First-principles data

amorphous HfO2 with 6.7 OH/nm², reaction O-H* + Hf(NMe2)4 → O-Hf(NMe2)3* + HNMe2 (Hf(NMe2)4 = tetrakis(dimethylamido)hafnium) at a full inhibitor layer of HCOOH (bound by HCOOH + OH* → CHO2* + H2O; 6.7 per nm²), less one molecule per cell,, 1.19 nm² cell by rev-vdW-DF2//r2SCAN+rVV10 (remark: not checked against measurements; one patch of a glass that a learned potential made; other bonds change too; the inhibitors move aside, over an unknown barrier) → reaction energy (from the separated reactants to the adsorbed products) -1.05 eV, reaction energy (from the separated reactants to the separated products) -0.69 eV
a-Al2O3 (F coverage: 7.2 nm⁻²), reaction F* + MoCl5 → Cl* + MoFCl4, 1.11 nm² cell by r2SCAN+rVV10 (remark: not checked against measurements; one patch of a glass that a learned potential made; other bonds change too; the slab has a lower form) → reaction energy (from the separated reactants to the adsorbed products) -1.55 eV, reaction energy (from the separated reactants to the separated products) 1.29 eV, desorption energy of the gaseous product 2.84 eV
TiN (100), bare, reaction C12H28NSi* + H2 → SiMe2(nOct)(NMe2) + H* at a full inhibitor layer of (dimethylamino)dimethyl(octyl)silane (bound by SiMe2(nOct)(NMe2) → SiC12H28N* + ½ H2; 1.1 per nm²), 1.78 nm² cell by rev-vdW-DF2//r2SCAN+rVV10 (remark: r2SCAN+rVV10 missed its lab check on layers' densities and losses; the reference surface relaxed to a lower form) → reaction energy (from the separated reactants to the adsorbed products) -0.44 eV, reaction energy (from the separated reactants to the separated products) 1.45 eV, desorption energy of the gaseous product 1.89 eV
α-cristobalite SiO2(101) with 4.9 NH2 per nm², reaction N-H* + Hf(NEtMe)4 → N-Hf(NEtMe)3* + HNEtMe (Hf(NEtMe)4 = tetrakis(ethylmethylamido)hafnium), 1.63 nm² cell by optB88-vdW//r2SCAN+rVV10 (remark: not checked against measurements; the slab has a lower form; the surface is metastable, as it has a lower form) → reaction energy (from the separated reactants to the adsorbed products) -1.39 eV, reaction energy (from the separated reactants to the separated products) -0.86 eV, desorption energy of the gaseous product 0.53 eV